Calculated properties

Rb2Cu2Cl3Br3 in Cm
functional: PBEsol
mean radius of the first coordination shell around the rubidium site: 3.731 Å

Bi2Rb3 in #15
functional: PBEsol
mean radius of the first coordination shell around the rubidium site: 3.996 Å

GaRb3P2 in #15
functional: PBE
mean radius of the first coordination shell around the rubidium site: 3.505 Å